Within RPBE, C at the Σ7 (321) symmetric tilt boundary with a [1̄11] tilt axis in fcc copper (boundary loaded with 1.05 solute atoms per nm²) (remark: the same calculation in r2SCAN missed its lab check) is found to have a lowest segregation energy E_seg,min with respect to the most stable solute site in bulk Cu (negative if bound) of -0.46 eV.